Computed values

Compound & Symmetry & Case & Method & Result \\
\hline
CsScIr5Ge2 & P4/mmm & - & DFT-r2SCAN & shear modulus 53 GPa; Young's modulus 130 GPa \\
CoIrP & F-43m & (210) surface, slab: large & DFT-r2SCAN & adsorption energy of H2O by r2SCAN -0.76 eV; adsorption energy of NH3 by r2SCAN -1.35 eV; adsorption energy of H2O less that of NH3 by r2SCAN 0.60 eV \\
Ti3BO & Cmcm & (010) surface & DFT-r2SCAN & surface energy 2.06 J/m2 \\
Na2SrGeSb2(PO4)6 & C2/c & - & DFT-HSE06 & computed least direct gap 5.24 eV \\
CoNi6Ge & Fm-3m & - & DFT-r2SCAN & formation energy -0.10 eV/atom \\
WFeSi & Pnma & dilute Cu impurity & DFT-r2SCAN & heat of solution of Cu 0.44 eV; heat of solution of Cu at saturation 0.44 eV; change of volume by one atom of Cu 0.7 Å³; excess of the heat at saturation over that from the element 0.00 eV \\
GaTa52Se27 & I4 & - & r2SCAN+D4 & volume 24.8 Å³/atom \\
Sc2Zr2Tl4C3 & R-3m & - & DFT-r2SCAN & net magnetic moment 0.00 μB/atom \\